Calculated properties

With r²SCAN with spin–orbit coupling, we obtain for AgSSe$_2$SrY (#63) a VB split-off energy of 0.18 eV, a spin splitting of the valence band of 0.00 meV, an α (VB spin splitting) of 0.00 eV Å, an energy separation of the spin-split conduction bands of 0.00 meV and a spin-splitting coefficient α$_{CB}$ of 0.00 eV Å.

With r²SCAN shifted to the HSE06 gap, we obtain for O$_8$Sn$_3$Zn$_2$ (#186) an energy at which direct absorption first reaches 1 per micrometre of 3.58 eV, a computed excess of the optical onset over the energy gap of 0.34 eV, an energy at which direct absorption first reaches 10 per micrometre of 4.68 eV, an optical absorption coefficient for vertical transitions at a wavelength of 589 nm of 0.00 per μm and a η$_{max}$ of an ideal 0.5 μm thick solar cell (direct transitions only) of 1.0 %.

Calculations on AcF$_6$LiNi (#149) with r²SCAN+U yield an energy above the convex hull of 75 meV per atom, a ρ$_{calc}$ of 5.43 g/cc and a DFT+SOC formation energy of -3.441 eV per atom.

With DFT (r2SCAN), we obtain for Ga$_2$In$_7$ (#162) a Drude plasma frequency of 8.55 eV, a √⟨v_F²⟩ of 13.7 ×10⁵ m/s, a ρ$_0$ × λ of 9.58 ×10⁻¹⁶ Ω m², a lowest Drude plasma frequency of 8.51 eV, a largest principal plasma frequency of 8.63 eV and a ρ × λ (best axis) of 9.56 ×10⁻¹⁶ Ω m².

Calculations on LaO$_{20}$Zr$_9$ (#1) with DFT (r2SCAN) yield a hole effective density of states (Nv) at 300 K of 6.9e+20 cm⁻³, an E(VB) − E(VB−1) in the spin channel of the valence-band maximum of 0.09 eV and an energy distance to the opposite-spin VBM of 0.02 eV.

With DFT (r2SCAN), we obtain for Na$_2$O$_6$PuTl (#14) an E(VB) − E(VB−1) in the spin channel of the valence-band maximum of 0.00 eV.

Calculations on Cl$_6$LiMoNa (#163) with r²SCAN+U yield a net magnetic moment μ of 0.2 μB/atom.

With r²SCAN+rVV10, we obtain for La4Cu3Sb8 (I-42m) an interband ε$_2$ at 3 eV of 15 and an interband ε$_2$ at 5 eV of 8.4.